crystal; space group; functional; formation energy [eV per atom]
SrYGaTe4; P21/m; r2SCAN; -1.26
YPtTiTe5; P21/m; r2SCAN+rVV10; -0.91
Pd3Mg2F15; P-1, #2; r2SCAN; -2.18
SnAuMnNbSi; P21/m, #11; r2SCAN; -0.23
MoScAgO5; Cmce, #64; r2SCAN+rVV10; -2.31
Ba2Sr2Ca(BO3)3Cl; C2221; r2SCAN; -3.06
Nb2Ag2S5; P-3m1, #164; r2SCAN+rVV10; -0.77
LaCo4B; P6/mmm; r2SCAN; -0.10
Na3NiAsO7C; P21/m, #11; HSE06; -1.70
MnZrO3; R-3; r2SCAN+U; -3.05
WHgI6; P-1, #2; HSE06+D3; -0.16
GaFe4S8; F-43m, #216; PBEsol; -0.53